Simulation summary

* CGaTeY4 (#63): r2SCAN meta-GGA Te-site V_zz -9.33 ×10²¹ V/m², EFG asymmetry (Te) 0.43
* LaAu2Ge3 (I4/mmm): r2SCAN meta-GGA La-site V_zz 0.34 ×10²¹ V/m², EFG asymmetry (La) 0.00, magnitude of e²qQ/h at the La site 1.70 MHz, highest ν_NQR(La) 0.365 MHz